First-principles data

[PBEsol] Ga2GeSe (space group I-42d), at 6 GPa (remark: without LO-TO splitting): maximum zone-center phonon frequency (no LO-TO splitting) = 317 cm-1